Crystal; Functional; Remark; Result
amorphous Ge19Ag15S66; r2SCAN with HSE06's shift; "a learned potential made the glass; this method failed a lab check: Tauc gap, between like materials"; calculated optical gap E_opt from Tauc extrapolation 1.93 eV
Si0.5La0.33Ti0.17O1.84 glass; r2SCAN with HSE06's shift; a learned potential made the glass; "calculated optical gap E_opt from Tauc extrapolation 4.42 eV; refractive index at 633 nm 1.827"
Si0.63B0.25Zn0.12O1.75 glass; r2SCAN with HSE06's shift; a learned potential made the glass; "calculated optical gap E_opt from Tauc extrapolation 5.92 eV; refractive index at 633 nm 1.499"
Se0.56Sb0.34Ge0.05S0.05 glass; r2SCAN with HSE06's shift; "a learned potential made the glass; this method failed a lab check: Tauc gap, between like materials"; calculated optical gap E_opt from Tauc extrapolation 1.53 eV